{"formula": "clean C54-TiSi2(001)", "case": "surface Si atom (bonded to 2 Si and 4 Ti, and to C of the adsorbate; 0.1 Å above the adsorbate-free surface's top heavy atom) beside intact adsorbed EtCOOH, adsorbate coverage of 0.64 per nm²", "xc": "r2SCAN ΔSCF on r2SCAN+rVV10 geometries", "remark": "its lab check passed, but had no case like this; the thin slab distorts; the surface is metastable, as it has a lower form; a bond of the surface opens", "core-level Si 2p3/2 binding energy (from the Fermi level, calibrated to one measured line) [eV]": 99.31, "core-level Si 2p3/2 binding-energy shift (relative to the substrate's own line) [eV]": 0.34, "initial-state part of the Si 2p3/2 shift (relative to the substrate's own line) [eV]": 0.29, "final-state (screening) part of the Si 2p3/2 shift (relative to the substrate's own line) [eV]": 0.05}
{"formula": "amorphous SiO2 with 4.1 Si-CH3 per nm²", "case": "surface Si atom (bonded to 2 O and C, and to O of the adsorbate; 1.8 Å below the adsorbate-free surface's top heavy atom) beside reacted acetic acid (turned into C3H7O2 (with CH3 from the slab, on Si)), coverage 0.69 per nm²", "xc": "r2SCAN ΔSCF on r2SCAN+rVV10 geometries", "remark": "its lab check passed, but had no case like this; one small patch, and a learned potential made the glass; other products may be lower", "core-level Si 2p3/2 binding energy (from the vacuum level of the adsorbate-free surface, calibrated to one measured line) [eV]": 107.07, "core-level Si 2p3/2 binding-energy shift (relative to the substrate's own line) [eV]": -1.02, "initial-state part of the Si 2p3/2 shift (relative to the substrate's own line) [eV]": -0.90, "final-state (screening) part of the Si 2p3/2 shift (relative to the substrate's own line) [eV]": -0.12}
{"formula": "H/Si(100)-(2×1) (1 ML, one H per dimer atom)", "case": "surface Si atom (bonded to 3 Si, and to Ru of the adsorbate; level with the adsorbate-free surface's top heavy atom) beside the adsorbed product of the step Si-H* + Ru(EtCp)(dmpd) → Si-Ru(EtCp)* + Hdmpd (dmpd = 2,4-dimethylpentadienyl), adsorbate coverage of 0.85 per nm²", "xc": "r2SCAN ΔSCF on r2SCAN+rVV10 geometries", "remark": "its lab check passed, but had no case like this; the product may have lower forms", "core-level Si 2p3/2 binding energy (from the vacuum level of the adsorbate-free surface, calibrated to one measured line) [eV]": 103.35, "core-level Si 2p3/2 binding-energy shift (relative to the substrate's own line) [eV]": -0.50, "initial-state part of the Si 2p3/2 shift (relative to the substrate's own line) [eV]": -0.41, "final-state (screening) part of the Si 2p3/2 shift (relative to the substrate's own line) [eV]": -0.09}
{"formula": "CoSi2(111) (bare, Si-Co-Si termination)", "case": "Si atom (bonded to O and 3 C) of intact adsorbed SiMe3(OMe), adsorbate coverage of 0.91 per nm²", "xc": "PBEsol ΔSCF on r2SCAN+rVV10 geometries", "remark": "its lab check passed, but had no case like this; the hole is probably overscreened in this small cell", "core-level Si 2p3/2 binding energy (from the Fermi level, calibrated to one measured line) [eV]": 101.52, "core-level Si 2p3/2 binding-energy shift (relative to the substrate's own line) [eV]": 1.94}
{"formula": "a-Si3N4 with 4.3 NH2/nm² and 4.3 NH/nm²", "case": "surface Si atom (bonded to 4 N, and to N of the adsorbate; 1.7 Å below the adsorbate-free surface's top heavy atom) beside intact adsorbed pyridine, adsorbate coverage of 0.86 per nm²", "xc": "PBEsol ΔSCF on r2SCAN+rVV10 geometries", "remark": "its lab check passed, but had no case like this; one small patch, and a learned potential made the glass; the surface is metastable, as it has a lower form", "core-level Si 2p3/2 binding energy (from the vacuum level of the adsorbate-free surface, calibrated to one measured line) [eV]": 105.29, "core-level Si 2p3/2 binding-energy shift (relative to the substrate's own line) [eV]": 0.18}
{"formula": "clean Ru(0001)", "case": "Si atom (in BrSi; bonded to Br, and to 3 Ru of the surface) of reacted SiBr4 (split into BrSi (on Ru) and 3 × Br (on Ru)), adsorbate coverage of 0.99 per nm²", "xc": "r2SCAN ΔSCF on r2SCAN+rVV10 geometries", "remark": "its lab check passed, but had no case like this; other products may be lower", "core-level Si 2p3/2 binding energy (from the Fermi level, calibrated to one measured line) [eV]": 99.25}
{"formula": "bare NiSi(010), in the setting Pnma, whose b is the shortest axis", "case": "Si atom (bonded to H and 3 Cl, and to Si of the surface) of intact adsorbed SiHCl3, coverage 0.89 per nm²", "xc": "RPBE ΔSCF on r2SCAN+rVV10 geometries", "remark": "its lab check passed, but had no case like this; the thin slab distorts; the surface is metastable, as it has a lower form; at best metastable, as a reacted form is lower", "core-level Si 2p3/2 binding energy (from the Fermi level, calibrated to one measured line) [eV]": 101.21, "core-level Si 2p3/2 binding-energy shift (relative to the substrate's own line) [eV]": 1.54}
{"formula": "clean W(110)", "case": "Si atom (in C6H15O3Si; bonded to 3 O, and to W of the surface) of reacted Si(OEt)4 (split into C6H15O3Si (on W) and C2H5O (on W)), adsorbate coverage of 0.88 per nm²", "xc": "PBEsol ΔSCF on r2SCAN+rVV10 geometries", "remark": "its lab check passed, but had no case like this; other products may be lower", "core-level Si 2p3/2 binding energy (from the Fermi level, calibrated to one measured line) [eV]": 101.06}